Simulation summary

formula	space group	case	functional	remark	result
amorphous mixed oxide of indium, gallium and zinc in the atomic proportions 1:4:1	-	O atom (neighbours Ga at 1.93 Å (which has 5 O), Ga at 1.97 Å (4 O), Ga at 1.97 Å (5 O), Zn at 2.09 Å (4 O); 3.61 Å from the defect) at an O vacancy holding one H (charge 0; as H on metal; the missing O was bonded to 1 In, 2 Ga and 1 Zn; nearest metals Ga at 1.8 Å, Zn at 2.1 Å, In at 2.3 Å, Ga at 2.5 Å and Ga at 3.5 Å)	HSE06 on r²SCAN geometries	a learned potential made the glass; it may ionize in a larger cell; this form is never the stable one in HSE06	spin-up minus spin-down s-electron count in the atomic PAW sphere 0.011 electrons; p spin population ρp inside the atom's PAW sphere 0.044 electrons
the gas-phase reaction TaF4(NH2) → TaF4 + NH2	-	-	CCSD(T)//PBE0-D3(BJ)	not checked against measurements	bond dissociation energy at 298 K (as an enthalpy) 411.2 kJ mol⁻¹
aqueous-phase scission of the silicon–tin bond in SiF3-SnH3 (a molecular model for SiGeSn) by HF	-	extra explicit waters: 3, etchant: 1 M, mechanism: associative, path: alternative to the lowest found	r²SCAN-D4/SMD//B3LYP-D4	this method missed its lab check	Gibbs free energy of activation ΔG‡ at 25 °C for the greatest climb from the reactants or any previously reached minimum 43.7 kJ mol⁻¹
amorphous Al2O3 surface at a coverage of 7.2 OH per nm²	-	Al atom (bonded to 3 C, and to O of the surface) of intact adsorbed AlEt3, surface coverage 0.90 nm⁻²	PBEsol ΔSCF on r²SCAN+rVV10 geometries	its lab check passed, but had no case like this; one small patch, and a learned potential made the glass; the surface is metastable, as it has a lower form; its calibration, in a metal, may not carry over	Al 2p3/2 binding energy (referenced to the vacuum level of the adsorbate-free surface, calibrated to one measured line) 76.77 eV
Al3Pt2	P-3m1	native Al interstitial (Al_{i})	r²SCAN	not checked against measurements	E_f,eff (300 °C, stoichiometric composition) 1.48 eV
amorphous SiO2	-	one HF molecule	transition-state theory on r²SCAN on r²SCAN+rVV10 geometries	not checked against measurements; a learned potential made the glass; uncertain by an order of magnitude or more; a real film may be far more permeable; in some cells a lower path may be missing, or one of the path's saddles is unconfirmed, so the barrier may be too low	log10 P (P in mol m⁻¹ s⁻¹ Pa⁻¹, dilute gas, 200 °C, median of 5 cells) -16.9; log10 P (P in mol m⁻¹ s⁻¹ Pa⁻¹, dilute gas, 400 °C, median of 5 cells) -16.3; log10 P (P in mol m⁻¹ s⁻¹ Pa⁻¹, dilute gas, 900 °C, median of 5 cells) -15.5
an O vacancy in amorphous In-Ga-Zn oxide (In:Ga:Zn = 1:3:6)	-	154-atom sample no. 3, Fermi level at the conduction band minimum, against ½O2	HSE06	a learned potential made the glass; not checked against measurements	ΔEf(min) + ΔEm(long-range) for charge state +2 4.53 eV
reaction SiC* → C* + Si* on Si-terminated C54-TiSi2(111)	-	-	harmonic transition-state theory on optB88-vdW//rev-vdW-DF2	the same calculation in rev-vdW-DF2 missed its lab check on barriers; the surface itself rearranges	log10(k_rev/s⁻¹) at 300 °C, per site at unit coverages 7.3